Simulation summary

Ir10NiAg (I4/mmm) | TM | atomic volume: 14 Å³/atom